We ran r2SCAN+rVV10 on WPtIn4 (space group F222) and found that its cell volume per atom is 19.2 Å³ per atom.

When RbNaZn2Bi2 (space group P-3m1, #164) is calculated with r²SCAN, the cell volume per atom is 31.3 Å³ per atom.

When Rb2Al2Sb2O7 (space group P-3m1, #164) is calculated with HSE, the cell volume per atom is 18.4 Å³ per atom.

We ran r²SCAN on La2MnRhO6 (space group C2/m, #12) and found that its cell volume per atom is 12.2 Å³ per atom.